DFT results

formula, method, r(O–Si) within the adsorbate [Å]
SiOC(CH3)(CHC(CH3)(O)) on the Co/Si-terminated CoSi2(110) surface, rev-vdW-DF2, 1.68